1. ScMo₂B₆ (R3̄m): Meep, on r2SCAN dense L/S contrast of the mask 96.8 %, two-pitch best-focus delta of the mask 5.8 nm
2. Nb₄SiBi₂ (I4/mcm): Meep, on r2SCAN dense L/S contrast of the mask 92.7 %, two-pitch best-focus delta of the mask 8.1 nm
3. WReSi₂ (P6̄m2): Meep, on r2SCAN dense L/S contrast of the mask 95.6 %, two-pitch best-focus delta of the mask 4.5 nm
4. Th2Pt4InSn (P-3m1): Meep, on r2SCAN dense L/S contrast of the mask 94.2 %, two-pitch best-focus delta of the mask 7.1 nm
5. Rh₁₂Ag₃In₁₄ (P3̄m1): Meep, on r2SCAN dense L/S contrast of the mask 96.9 %, two-pitch best-focus delta of the mask 5.5 nm
6. Bi-II: Meep, on r2SCAN dense L/S contrast of the mask 93.7 %, two-pitch best-focus delta of the mask 14.8 nm
7. BaIr₂Be₂ (Fddd): Meep, on r2SCAN dense L/S contrast of the mask 97.4 %, two-pitch best-focus delta of the mask 7.1 nm
8. ScRu₂Al (Fm3̄m): Meep, on r2SCAN dense L/S contrast of the mask 92.1 %, two-pitch best-focus delta of the mask 11.2 nm
9. LuPtSn (P6̄2m): Meep, on r2SCAN dense L/S contrast of the mask 94.7 %, two-pitch best-focus delta of the mask 7.4 nm
10. LiIrIn₂ (Fm3̄m): Meep, on r2SCAN+rVV10 dense L/S contrast of the mask 92.0 %, two-pitch best-focus delta of the mask 7.4 nm
11. ScW2B6 (R-3m): Meep, on r2SCAN dense L/S contrast of the mask 97.6 %, two-pitch best-focus delta of the mask 5.6 nm
12. WNiB2 (C2/m): Meep, on r2SCAN dense L/S contrast of the mask 96.0 %, two-pitch best-focus delta of the mask 5.7 nm
13. BaOs₄Si₄ (I4/m): Meep, on r2SCAN dense L/S contrast of the mask 97.3 %, two-pitch best-focus delta of the mask 5.7 nm
14. BaReOs₃Si₄ (P1): Meep, on r2SCAN dense L/S contrast of the mask 96.2 %, two-pitch best-focus delta of the mask 5.5 nm
15. W3Ge (Pm-3n): Meep, on r2SCAN dense L/S contrast of the mask 93.5 %, two-pitch best-focus delta of the mask 6.9 nm
16. CoRuGa₂ (Fm3̄m): Meep, on r2SCAN dense L/S contrast of the mask 99.5 %, two-pitch best-focus delta of the mask 9.5 nm